Computed values

SiO₂(101) (α-cristobalite, single SiOH: 4.9 nm⁻²), C atom (in C10H24N3O3W; bonded to N and 3 C; one of 2 alike) of the adsorbed product of the step O-W(NtBu)2(NMe2)* + O3 → O-W(NtBu)2(NMeCH2-OOOH)* (earlier: W(NtBu)2(NMe2)2 binds at O-H and loses NMe2 as HNMe2), coverage 0.61 per nm²; r²SCAN on r²SCAN+rVV10 geometries (remark: the product may have lower forms); Bader charge of C (ground state): 0.42 e; Bader charge of C (with the core hole, counting its charge): -0.70 e; adsorbate's gain of Bader electrons with the core hole (which overstates the charge transfer): 0.10; range of the initial-state C 1s shifts over the like atoms (highest less lowest): 0.06 eV
ferroelectric o-phase (Pca21) Hf₀.₅Zr₀.₅O₂ (001) layer between two grounded Ti-terminated TiN (111) contacts, 8 cation planes thick, ordered alloy, rock-salt TiN strained to fit the film, single domain, polarization counted from cubic fluorite, with Ga in place of all the outermost cations and 1/2 O removed for each outermost cation at its top interface, at the bottom electrode; PBEsol with a finer k-mesh on r²SCAN+rVV10 geometries (remark: the same calculation in r2SCAN+rVV10 missed its lab check; an interface reacted; includes any change in the interface's bonding); change in the electron barrier on polarization switching (pointing away from the electrode minus toward it): 0.54 eV